Computed values

We ran CCSD(T)//ωB97X-D3(BJ) on the process e⁻ + BH2(NiPr2) → BH2 + NiPr2⁻ (dissociative attachment, gas phase) (remark: not checked against measurements) and found that its thermochemical threshold at 0 K is 4.77 eV.

We ran r2SCAN-D4/SMD//B3LYP-D4 on the reaction of Si(NH2)3(NHSiH3) with H2O2 in water to give NH3 and Si(NH2)2(OOH)(NHSiH3) (un-ionized molecules at 1 M in pure water, without explicit solvation) (remark: checked against only a few measurements) and found that its ΔrG(25 °C) is -40.9 kJ mol⁻¹.

When TaCl5 adsorbed on an aluminum-terminated Al3Ta(110) slab precovered with 4.3 iodine atoms per nm² (cell cross-section 1.4 nm^2) is calculated with RPBE//rev-vdW-DF2 (remark: a rough estimate, and no saddle; the path's top lies elsewhere), the E_pen through the adlayer (relative to the gas phase) is 2.45 eV.

We ran r2SCAN on r2SCAN+rVV10 geometries on a surface O atom (bonded to 2 Zn, and to W of the adsorbate; level with the adsorbate-free surface's top heavy atom) beside the adsorbed product of the step WF5* → WF4* + F* (earlier: WF6 dissociates at its bond to F) on clean wurtzite ZnO(10-10) (surface coverage 0.75 nm⁻²) (remark: the product may have lower forms; less sure, as electrons probably drifted into a level that the hole pulls down) and found that its O Bader charge (core-hole state, incl. hole charge) is -0.78 e.

When a Ga atom (bonded to 5 O; 3.70 Å from the defect) at an O vacancy holding one H (charge +1; as H on metal; the missing O was bonded to 2 In, 1 Ga and 1 Zn; nearest metals Ga at 1.9 Å, Zn at 2.1 Å, In at 2.3 Å, In at 2.7 Å and In at 3.2 Å) in amorphous In-Ga-Zn-O (In:Ga:Zn = 3:2:1) is calculated with r²SCAN (remark: not checked against measurements; a learned potential made the glass; without the cell's charged background, about 0.2 eV higher per unit of positive charge; with the core hole its sign may differ), the initial-state ΔBE(Ga 1s) vs. the Ga mean in the defect-free film is -0.01 eV and the initial-state Ga 1s core-level binding energy shift relative to the same atom in the defect-free structure is 0.03 eV.

When the removal of one surface atom as SiBr4(g) on initially bare Si(111), with adatoms and rest atoms (2×2), after adsorbing 5.9 HBr per nm² (1.53 nm² cell) is calculated with rev-vdW-DF2//r2SCAN+rVV10 (remark: not checked against measurements; a rebuilt layer, which a real surface needn't reach; an upper bound), the ΔE_rem (minimum over sites found, any ligands supplied by the surface) is 3.05 eV.

We ran r²SCAN on Sn_La in hexagonal La2O3 (μ_tot(q = -2) = 1 μB, μ_tot(q = -3) = 0 μB) (remark: one charge is never the lowest (negative U); the same atoms are lower as another defect; such values missed their lab check) and found that its E(q = -2, Req of q = -3) − E(q = -2, Req of q = -2) is 0.86 eV, its dimensionless Huang–Rhys coupling constant S for the defect relaxing in charge state -2 from its charge -3 geometry is 39, its effective phonon energy ħΩ in charge state -2, along the -2/-3 configuration coordinate is 16 meV, its E(q = -3, Req of q = -2) − E(q = -3, Req of q = -3) is 0.89 eV, its dimensionless Huang–Rhys coupling constant S for the defect relaxing in charge state -3 from its charge -2 geometry is 36 and its effective phonon energy ħΩ in charge state -3, along the -2/-3 configuration coordinate is 19 meV.

We ran optB88-vdW//rev-vdW-DF2 on the reaction ZrCp2Cl2* + Si* → ZrCp2Cl* + SiCl* on Si-terminated ZrSi2(021) (axes c < a < b) (remark: the same calculation in rev-vdW-DF2 missed its lab check; the barrier may be far too high, as the path may not begin at the reactant's lowest pose) and found that its transition-state energy relative to the separately adsorbed reactants is 0.79 eV.

When Ta on Hf's site next to interstitial N in monoclinic HfO2 (P21/c) (in its lowest form at each charge) is calculated with HSE06 (remark: the pair may not be bound; the supercell may bias an open shell's anisotropy; not checked against measurements), the change in formation energy per unit tensile biaxial strain in the (001) plane for charge state +3 with the Fermi level at the valence band maximum is -11 meV/% and the formation energy change per unit tensile strain under [100] uniaxial stress, q = +3, EF at the valence band maximum is 68 meV/%.

When the reaction Co(tmeda)Cl2* → Co(CH3N(CH2)CH2CH2N(CH3)CH3)Cl2* + H* on Co/Si-terminated CoSi(100) precovered with 14.1 Si per nm² (1.56 nm² cell, tmeda: tetramethylethylenediamine) is calculated with harmonic transition-state theory on optB88-vdW//rev-vdW-DF2 (remark: the same calculation in rev-vdW-DF2 missed its lab check on clean surfaces' barriers; the surface itself rearranges; may be too fast, as any rise to the separated fragments isn't counted), the log10 of the probability of reaction per surface impingement from the gas at 300 °C is -0.2.

We ran r2SCAN with semicore states on a Ga atom (bonded to 4 O at 1.82 to 1.89 Å) (the 2nd highest in coupling of 5 such) in amorphous In-Ga oxide (In:Ga = 1:5) (defect-free, quenched sample 6) (remark: such values missed their lab check; a learned potential made the glass) and found that its ⁷¹Ga quadrupolar coupling constant C_Q is 11.4 MHz.

When the band of the torsion of OH bonded to Si (one mode per cell) at the reacting site before the step Hf-O-H* + HfCl4 → Hf-O-HfCl3* + HCl (earlier: HfCl4 binds at O-H and loses Cl as HCl, then H2O replaces the grafted group's Cl with OH, releasing HCl (three times)) on α-cristobalite SiO2(101) surface with 4.9 single silanol groups per nm² (supercell cross-section 1.6 nm²) is calculated with r2SCAN+rVV10 (remark: not checked against measurements), the surface-normal component of the infrared intensity per cell is 16 km/mol.

When Cr migration by the interstitial mechanism in RuSi (Pm-3m) is calculated with optB86b-vdW on r2SCAN geometries (remark: not checked against measurements), the highest saddle-point energy along the Cr diffusion path relative to bulk Cr is 6.41 eV and the relative energy of the true interstitial configuration, referenced to the most stable configuration with the atom on a host site is 0.00 eV.

We ran r²SCAN on F segregant at the N-terminated Ru(0001)/TiN(111) coincidence interface (A = 1.01 nm² per solute, coincidence lattice of 16:13 surface meshes, azimuthal rotation 13.9°, TiN strained by 0.3% and 0.3%) (remark: this method missed its lab check; an idealized interface, with no sites tried inside the TiN) and found that its solute-induced change in the work of separation per solute atom in the Rice-Wang model, solute on the Ru side after fracture (negative = embrittling) is -2.65 eV and its W_sep(segregated) − W_sep(clean), solute on the Ru free surface is -0.42 J/m2.

We ran rev-vdW-DF2 on r2SCAN+rVV10 geometries on the reaction Se-Se + HCl → Se-Cl + H-Se of one molecule with one Se-Se bond in amorphous phase of GeSe2 (at one 2.44 Å bond picked as typical, with the attacked Se bonded to 1 Ge and 1 Se, and the leaving Se to 1 Ge and 1 Se at an angle of 93° to the bond) (remark: barely checked against measurements; a learned potential made the glass; other bonds change too; probably about 0.2 eV too low, to judge by coupled cluster on molecules; the gap nearly closes, so one determinant may be unreliable) and found that its energy of the transition state with respect to the separated reactants (free molecule and glass) is 1.37 eV and its Ea (from the molecule's lowest state next to the bond) is 1.86 eV.

We ran r²SCAN on an added cobalt atom in amorphous SiO2 with OH/Si = 1/6 (q = -1, midgap Fermi level, mean over the most stable site in each supercell) (remark: not checked against measurements; the glass is a bond-switching model) and found that its E_sol (ref. bulk Co) is 3.63 eV and its E_sol (ref. free Co atom) is -1.00 eV.

When Ge on the Si site adjacent to vanadium on the Si site in 4H-SiC (P63mc) (4H polytype, charge 0, spin 1/2, on the hexagonal site of Si and the quasi-cubic site of Si, about Cs symmetry, nucleus: V with 4 C at 1.95 to 1.98 Å, part of the defect and with the most spin) is calculated with PBEsol on HSE06 geometries (remark: not checked against measurements), the ⁵¹V quadrupolar coupling constant is -5.59 MHz.

We ran rev-vdW-DF2 on *MoCl4 → *MoCl3 + *Cl on Mo(110) predosed with aluminum to 14.3 atoms nm⁻² (cell cross-section 1.12 nm^2) (remark: this method missed its lab check on clean surfaces' barriers; further bonds break past the saddle) and found that its ETS relative to the gas-phase reactant is -3.17 eV and its TS energy shift, covered minus clean surface, gas-referenced is 2.41 eV.

When the reaction cyclo[C(CH2CH3)(SiI)CHCHCHCH]* → (EtCp)* + SiI* on Ni/Si-terminated NiSi(010) (axes b < a < c) is calculated with RPBE//rev-vdW-DF2, the activation barrier relative to the adsorbed reactant is 0.88 eV.

When extra H atom at an interstitial site near the amorphous Al2O3/amorphous SiO2 interface (0.7 Å from interface 1 in a-SiO2, bonded to 1 O for q = +1 and to 2 Al for q = -1, EF at the VBM of a-Al2O3, relative to H2 molecules) is calculated with HSE06 (remark: one site in one model; its depth differs with its charge; not checked against measurements), the formation energy of the -1 charge state is 4.36 eV.

We ran transition-state theory on HSE06-D3(BJ)//r2SCAN+rVV10 on the etch step O3(g) → O (on 1 Se) + O2 (near the surface, with no covalent bond to it) (O3 breaking its O-O bond) on monolayer WSe2 sheet (1.51 nm^2 surface supercell) (remark: not checked against measurements; a spin crossing wasn't calculated; its electronic state is in doubt) and found that its log10(k/s⁻¹) from the adsorbed state at 25 °C is -1.8 and its log10(k/s⁻¹) from the adsorbed state at 250 °C is 4.5.

We ran r2SCAN+rVV10 on layered hexagonal GaN alloyed with Li and Ta (16.7% and 16.7% of the cation sublattice, respectively), flat layers imposed (zero stress, one Ga32Li8Ta8N48 special quasirandom structure (SQS)) (remark: not checked against measurements) and found that its energy above the wurtzite phase is 164.3 meV per formula unit.

When antipolar orthorhombic Pbca HfO2 with a titanium cation fraction of 12.5% (epitaxial constraint: polar phase (111), biaxial strain 0%, orientation of lowest energy for this phase, 1 SQS, Hf28Ti4O64) is calculated with HSE06 on r2SCAN+rVV10 geometries (remark: not checked against measurements), the total energy difference with respect to the Pca2_1 ferroelectric film is -6.4 meV per formula unit.

We ran rev-vdW-DF2 on the reaction Ir(CH2CHCH2)(CO)3(g) → Ir(s) + 3/2 C2H2(g) + 3 CO(g) + H2(g) (remark: this method missed its lab check, putting depositions too far uphill) and found that its E_elec(products) − E_elec(reactants) is 5.31 eV, its ΔrG at 200 °C, pi = 1 bar for every gas is 1.82 eV, its ΔrG at 300 °C, pi = 1 bar for every gas is 1.19 eV and its ΔrG at 400 °C, pi = 1 bar for every gas is 0.56 eV.